DFT results

According to r²SCAN, PtPdLaGe2 (space group No. 129) has a free-carrier plasma frequency of 4.40 eV, a root-mean-square Fermi velocity of 5.48 ×10⁵ m/s, a figure of merit ρ0λ of 14.5 ×10⁻¹⁶ Ω m², a minimum plasma frequency of 2.15 eV, a maximum plasma frequency of 5.17 eV and a ρ0λ along the best axis of 10.7 ×10⁻¹⁶ Ω m².
At the r²SCAN level, Ni3Pt2Au (space group P4/mmm) shows a free-carrier plasma frequency of 6.03 eV, a root-mean-square Fermi velocity of 4.23 ×10⁵ m/s, a figure of merit ρ0λ of 7.48 ×10⁻¹⁶ Ω m², a minimum plasma frequency of 5.56 eV, a maximum plasma frequency of 6.25 eV and a ρ0λ along the best axis of 6.68 ×10⁻¹⁶ Ω m².
At the r²SCAN+rVV10 level, La4SbAs3 (space group No. 47) shows a free-carrier plasma frequency of 0.52 eV, a root-mean-square Fermi velocity of 3.01 ×10⁵ m/s, a figure of merit ρ0λ of 607 ×10⁻¹⁶ Ω m², a minimum plasma frequency of 0.49 eV, a maximum plasma frequency of 0.56 eV and a ρ0λ along the best axis of 549 ×10⁻¹⁶ Ω m².
At the r²SCAN+rVV10 level, Bi3SnAg4Sr2 (space group No. 115) shows a free-carrier plasma frequency of 3.56 eV, a root-mean-square Fermi velocity of 6.73 ×10⁵ m/s, a figure of merit ρ0λ of 28.3 ×10⁻¹⁶ Ω m², a minimum plasma frequency of 1.72 eV, a maximum plasma frequency of 4.18 eV and a ρ0λ along the best axis of 21.2 ×10⁻¹⁶ Ω m².
At the r²SCAN level, Sr2Au4ZnSi3 (space group P-4m2) shows a free-carrier plasma frequency of 5.08 eV, a root-mean-square Fermi velocity of 7.02 ×10⁵ m/s, a figure of merit ρ0λ of 14.4 ×10⁻¹⁶ Ω m², a minimum plasma frequency of 4.72 eV, a maximum plasma frequency of 5.25 eV and a ρ0λ along the best axis of 13.0 ×10⁻¹⁶ Ω m².
At the r²SCAN level, SnIrY2 (space group No. 123) shows a free-carrier plasma frequency of 4.91 eV, a root-mean-square Fermi velocity of 5.78 ×10⁵ m/s, a figure of merit ρ0λ of 13.0 ×10⁻¹⁶ Ω m², a minimum plasma frequency of 4.33 eV, a maximum plasma frequency of 5.17 eV and a ρ0λ along the best axis of 11.5 ×10⁻¹⁶ Ω m².
According to r²SCAN, La3ScIn2 (space group Ibam) has a free-carrier plasma frequency of 2.02 eV, a root-mean-square Fermi velocity of 2.98 ×10⁵ m/s, a figure of merit ρ0λ of 39.7 ×10⁻¹⁶ Ω m², a minimum plasma frequency of 1.45 eV, a maximum plasma frequency of 2.34 eV and a ρ0λ along the best axis of 29.9 ×10⁻¹⁶ Ω m².
At the r²SCAN level, NbWMn4 (space group F-43m) shows a free-carrier plasma frequency of 1.64 eV, a root-mean-square Fermi velocity of 1.06 ×10⁵ m/s and a figure of merit ρ0λ of 21.0 ×10⁻¹⁶ Ω m².
At the r²SCAN level, Zn4RhNi3 (space group No. 47) shows a free-carrier plasma frequency of 4.76 eV, a root-mean-square Fermi velocity of 6.69 ×10⁵ m/s, a figure of merit ρ0λ of 15.7 ×10⁻¹⁶ Ω m², a minimum plasma frequency of 4.48 eV, a maximum plasma frequency of 5.13 eV and a ρ0λ along the best axis of 12.7 ×10⁻¹⁶ Ω m².
According to r²SCAN, Mg4Y2Ca3 (space group No. 164) has a free-carrier plasma frequency of 2.95 eV, a root-mean-square Fermi velocity of 3.36 ×10⁵ m/s, a figure of merit ρ0λ of 20.5 ×10⁻¹⁶ Ω m², a minimum plasma frequency of 2.83 eV, a maximum plasma frequency of 3.00 eV and a ρ0λ along the best axis of 20.0 ×10⁻¹⁶ Ω m².
According to r²SCAN, PdRh8 (space group No. 139) has a free-carrier plasma frequency of 7.11 eV, a root-mean-square Fermi velocity of 4.36 ×10⁵ m/s, a figure of merit ρ0λ of 4.57 ×10⁻¹⁶ Ω m², a minimum plasma frequency of 7.05 eV, a maximum plasma frequency of 7.24 eV and a ρ0λ along the best axis of 4.30 ×10⁻¹⁶ Ω m².
According to r²SCAN, Pt4RhSc5 (space group No. 123) has a free-carrier plasma frequency of 6.19 eV, a root-mean-square Fermi velocity of 7.06 ×10⁵ m/s, a figure of merit ρ0λ of 9.59 ×10⁻¹⁶ Ω m², a minimum plasma frequency of 5.62 eV, a maximum plasma frequency of 6.45 eV and a ρ0λ along the best axis of 8.80 ×10⁻¹⁶ Ω m².
According to r²SCAN, Fe4V2GeSi (space group No. 123) has a free-carrier plasma frequency of 3.61 eV, a root-mean-square Fermi velocity of 4.07 ×10⁵ m/s, a figure of merit ρ0λ of 16.3 ×10⁻¹⁶ Ω m², a minimum plasma frequency of 3.26 eV, a maximum plasma frequency of 4.22 eV and a ρ0λ along the best axis of 12.4 ×10⁻¹⁶ Ω m².
At the r²SCAN level, NiMn2 (space group No. 62) shows a free-carrier plasma frequency of 1.62 eV, a root-mean-square Fermi velocity of 1.87 ×10⁵ m/s, a figure of merit ρ0λ of 39.4 ×10⁻¹⁶ Ω m², a minimum plasma frequency of 1.53 eV, a maximum plasma frequency of 1.76 eV and a ρ0λ along the best axis of 33.4 ×10⁻¹⁶ Ω m².
At the r²SCAN level, NbSiP (space group No. 139) shows a free-carrier plasma frequency of 3.64 eV, a root-mean-square Fermi velocity of 4.51 ×10⁵ m/s, a figure of merit ρ0λ of 18.6 ×10⁻¹⁶ Ω m², a minimum plasma frequency of 3.35 eV, a maximum plasma frequency of 3.78 eV and a ρ0λ along the best axis of 18.5 ×10⁻¹⁶ Ω m².
At the r²SCAN level, Sn3Ti2Hf3 (space group No. 193) shows a free-carrier plasma frequency of 2.27 eV, a root-mean-square Fermi velocity of 2.82 ×10⁵ m/s, a figure of merit ρ0λ of 28.7 ×10⁻¹⁶ Ω m², a minimum plasma frequency of 1.99 eV, a maximum plasma frequency of 2.75 eV and a ρ0λ along the best axis of 21.1 ×10⁻¹⁶ Ω m².
At the r²SCAN level, Fe6MgY12 (space group No. 204) shows a free-carrier plasma frequency of 1.75 eV, a root-mean-square Fermi velocity of 1.77 ×10⁵ m/s, a figure of merit ρ0λ of 30.0 ×10⁻¹⁶ Ω m² and a current spin polarization of 3 %.
According to r²SCAN, GaZnCuNb (space group No. 47) has a free-carrier plasma frequency of 4.45 eV, a root-mean-square Fermi velocity of 5.44 ×10⁵ m/s, a figure of merit ρ0λ of 14.9 ×10⁻¹⁶ Ω m², a minimum plasma frequency of 3.91 eV, a maximum plasma frequency of 4.76 eV and a ρ0λ along the best axis of 12.5 ×10⁻¹⁶ Ω m².
At the r²SCAN level, GaIrRhZr (space group No. 119) shows a free-carrier plasma frequency of 5.12 eV, a root-mean-square Fermi velocity of 8.22 ×10⁵ m/s, a figure of merit ρ0λ of 15.6 ×10⁻¹⁶ Ω m², a minimum plasma frequency of 2.07 eV, a maximum plasma frequency of 8.37 eV and a ρ0λ along the best axis of 5.90 ×10⁻¹⁶ Ω m².
According to r²SCAN, InAu3Mg2 (space group No. 123) has a free-carrier plasma frequency of 7.27 eV, a root-mean-square Fermi velocity of 11.9 ×10⁵ m/s, a figure of merit ρ0λ of 11.8 ×10⁻¹⁶ Ω m², a minimum plasma frequency of 6.85 eV, a maximum plasma frequency of 7.47 eV and a ρ0λ along the best axis of 11.2 ×10⁻¹⁶ Ω m².
According to r²SCAN, AlPt15Mn4 (space group No. 123) has a free-carrier plasma frequency of 4.91 eV, a root-mean-square Fermi velocity of 4.29 ×10⁵ m/s, a figure of merit ρ0λ of 9.74 ×10⁻¹⁶ Ω m², a minimum plasma frequency of 4.58 eV, a maximum plasma frequency of 5.07 eV and a ρ0λ along the best axis of 9.08 ×10⁻¹⁶ Ω m².
According to r²SCAN, Ru3Mn2V (space group No. 123) has a free-carrier plasma frequency of 3.52 eV, a root-mean-square Fermi velocity of 4.14 ×10⁵ m/s, a figure of merit ρ0λ of 18.1 ×10⁻¹⁶ Ω m², a minimum plasma frequency of 2.29 eV, a maximum plasma frequency of 3.99 eV and a ρ0λ along the best axis of 13.7 ×10⁻¹⁶ Ω m².
According to r²SCAN, NiFe2Ti3 (space group No. 123) has a free-carrier plasma frequency of 4.59 eV, a root-mean-square Fermi velocity of 4.18 ×10⁵ m/s, a figure of merit ρ0λ of 10.3 ×10⁻¹⁶ Ω m², a minimum plasma frequency of 4.30 eV, a maximum plasma frequency of 4.73 eV and a ρ0λ along the best axis of 9.45 ×10⁻¹⁶ Ω m².
According to r²SCAN, Au3Pd2 (space group No. 63) has a free-carrier plasma frequency of 5.09 eV, a root-mean-square Fermi velocity of 7.74 ×10⁵ m/s, a figure of merit ρ0λ of 15.9 ×10⁻¹⁶ Ω m², a minimum plasma frequency of 4.82 eV, a maximum plasma frequency of 5.54 eV and a ρ0λ along the best axis of 14.5 ×10⁻¹⁶ Ω m².